According to r²SCAN, a Cl_Se center in tetragonal HfSeTe [I-4m2, No. 119] (1 in 8) has a lattice constant a of 7.915 Å, a lattice constant c of 11.16 Å, a mean distance from the doped site to its 3 nearest neighbours of 2.723 Å and a change in volume per atom of -1.084 %.
According to r²SCAN, a Ca_V center in D022 VAl3 [I4/mmm, No. 139] (1 in 9) has a lattice constant a of 3.783 Å, a lattice constant c of 8.358 Å, a mean distance from the doped site to its 12 nearest neighbours of 2.858 Å and a change in volume per atom of 3.510 %.